First-principles data

Crystal  Space group  System  Method  Remark  Result
chalcopyrite BCuSe2  -  conduction electrons  r²SCAN + spin-orbit coupling  -  thermoelectric power (TEP) at 600 K with doping of 1e+18 per cubic centimetre -527 uV/K; thermoelectric power (TEP) at 600 K with doping of 1e+19 per cubic centimetre -334 uV/K; thermoelectric power (TEP) at 600 K with doping of 1e+20 per cubic centimetre -185 uV/K; thermoelectric power (TEP) at 600 K with doping of 1e+21 per cubic centimetre -86 uV/K
PbSe  Cmcm  electrons  r²SCAN + spin-orbit coupling  The undoped crystal's own electrons and holes change the coefficient by 10 μV/K or more up to 10¹⁹ per cm³ at 900 K, and the second set's often at heavier doping and lower temperature too. Those values hang on the gap, and on giving electrons and holes the same relaxation time. r2SCAN usually makes a gap too narrow. HSE06 gives these bands a gap of 0.88 eV  thermoelectric power (TEP) at 600 K with doping of 1e+18 per cubic centimetre -575 uV/K; thermoelectric power (TEP) at 600 K with doping of 1e+19 per cubic centimetre -386 uV/K; thermoelectric power (TEP) at 600 K with doping of 1e+20 per cubic centimetre -214 uV/K; thermoelectric power (TEP) at 600 K with doping of 1e+21 per cubic centimetre -82 uV/K
PbFCl-type samarium oxychloride  -  valence-band holes  r²SCAN + spin-orbit coupling  -  thermoelectric power (TEP) at 600 K with doping of 1e+18 per cubic centimetre 820 uV/K; thermoelectric power (TEP) at 600 K with doping of 1e+19 per cubic centimetre 622 uV/K; thermoelectric power (TEP) at 600 K with doping of 1e+20 per cubic centimetre 424 uV/K; thermoelectric power (TEP) at 600 K with doping of 1e+21 per cubic centimetre 235 uV/K
LaBN2  P-1  holes  r²SCAN + spin-orbit coupling  -  thermoelectric power (TEP) at 600 K with doping of 1e+18 per cubic centimetre 725 uV/K; thermoelectric power (TEP) at 600 K with doping of 1e+19 per cubic centimetre 527 uV/K; thermoelectric power (TEP) at 600 K with doping of 1e+20 per cubic centimetre 331 uV/K; thermoelectric power (TEP) at 600 K with doping of 1e+21 per cubic centimetre 147 uV/K
AgCdGaTe3  Cm  holes  r²SCAN + spin-orbit coupling  The undoped crystal's own electrons and holes change the coefficient by 10 μV/K or more up to 10¹⁹ per cm³ at 600 K and up to 10¹⁹ at 900 K, and the second set's often at heavier doping and lower temperature too. Those values, of which some even have their sign reversed, hang on the gap, and on giving electrons and holes the same relaxation time. r2SCAN usually makes a gap too narrow. HSE06 gives these bands a gap of 0.61 eV  thermoelectric power (TEP) at 600 K with doping of 1e+18 per cubic centimetre 27 uV/K; thermoelectric power (TEP) at 600 K with doping of 1e+19 per cubic centimetre 321 uV/K; thermoelectric power (TEP) at 600 K with doping of 1e+20 per cubic centimetre 176 uV/K; thermoelectric power (TEP) at 600 K with doping of 1e+21 per cubic centimetre 48 uV/K
orthorhombic Ag3PSe4  Pmn2_1  conduction electrons  HSE06 + spin-orbit coupling  -  thermoelectric power (TEP) at 600 K with doping of 1e+18 per cubic centimetre -375 uV/K; thermoelectric power (TEP) at 600 K with doping of 1e+19 per cubic centimetre -189 uV/K; thermoelectric power (TEP) at 600 K with doping of 1e+20 per cubic centimetre -76 uV/K
CaAgAs  P-62m  holes  HSE06 + spin-orbit coupling  -  thermoelectric power (TEP) at 600 K with doping of 1e+18 per cubic centimetre 38 uV/K; thermoelectric power (TEP) at 600 K with doping of 1e+19 per cubic centimetre 125 uV/K; thermoelectric power (TEP) at 600 K with doping of 1e+20 per cubic centimetre 59 uV/K
TlSe-type thallium indium diselenide  -  valence-band holes  r²SCAN + spin-orbit coupling  The undoped crystal's own electrons and holes change the coefficient by 10 μV/K or more up to 10¹⁸ per cm³ at 900 K, and the second set's often at heavier doping and lower temperature too. Those values hang on the gap, and on giving electrons and holes the same relaxation time. r2SCAN usually makes a gap too narrow. HSE06 gives these bands a gap of 0.89 eV  thermoelectric power (TEP) at 600 K with doping of 1e+18 per cubic centimetre 509 uV/K; thermoelectric power (TEP) at 600 K with doping of 1e+19 per cubic centimetre 314 uV/K; thermoelectric power (TEP) at 600 K with doping of 1e+20 per cubic centimetre 135 uV/K; thermoelectric power (TEP) at 600 K with doping of 1e+21 per cubic centimetre 35 uV/K
chalcopyrite AlAs2Ga  I-42d  valence-band holes  r²SCAN + spin-orbit coupling  -  thermoelectric power (TEP) at 600 K with doping of 1e+18 per cubic centimetre 581 uV/K; thermoelectric power (TEP) at 600 K with doping of 1e+19 per cubic centimetre 385 uV/K; thermoelectric power (TEP) at 600 K with doping of 1e+20 per cubic centimetre 204 uV/K; thermoelectric power (TEP) at 600 K with doping of 1e+21 per cubic centimetre 87 uV/K
cubic Cd3MgS4  P-43m  conduction electrons  HSE06 + spin-orbit coupling  -  thermoelectric power (TEP) at 600 K with doping of 1e+18 per cubic centimetre -382 uV/K; thermoelectric power (TEP) at 600 K with doping of 1e+19 per cubic centimetre -195 uV/K; thermoelectric power (TEP) at 600 K with doping of 1e+20 per cubic centimetre -62 uV/K
CLYC (CLYC)  -  conduction electrons  r²SCAN + spin-orbit coupling  -  thermoelectric power (TEP) at 600 K with doping of 1e+18 per cubic centimetre -750 uV/K; thermoelectric power (TEP) at 600 K with doping of 1e+19 per cubic centimetre -552 uV/K; thermoelectric power (TEP) at 600 K with doping of 1e+20 per cubic centimetre -355 uV/K; thermoelectric power (TEP) at 600 K with doping of 1e+21 per cubic centimetre -170 uV/K
monoclinic La2W3O12 (lanthanum(III) tungstate)  C2/c  valence-band holes  HSE06 + spin-orbit coupling  The holes are so heavy that they may hop rather than move in bands, which the calculation assumes  thermoelectric power (TEP) at 600 K with doping of 1e+18 per cubic centimetre 792 uV/K; thermoelectric power (TEP) at 600 K with doping of 1e+19 per cubic centimetre 594 uV/K; thermoelectric power (TEP) at 600 K with doping of 1e+20 per cubic centimetre 396 uV/K; thermoelectric power (TEP) at 600 K with doping of 1e+21 per cubic centimetre 200 uV/K